With r²SCAN+rVV10, we obtain for a Wulff-shaped particle of α-PbO2-type (Pbcn) TiO2 (in H2O at Δμ = -1.0 eV (reference: free H2O molecule at 0 K), bulk-plus-surface energy model only) (remark: this method missed its lab check; probably wrong, as the bulk phases come out in the wrong order) an equivalent sphere diameter above which it is more stable than the rutile (P42/mnm) phase (at that phase's density) of 8.9 nm.